Mo at the symmetric tilt GB in hcp Ru with boundary plane (11-21) and tilt axis [1-100], 1.19 solute atoms per nm² / RPBE (remark: the same calculation in r2SCAN missed its lab check) / segregation energy at the most stable site, relative to the most stable site in bulk Ru (negative = bound) -0.16 eV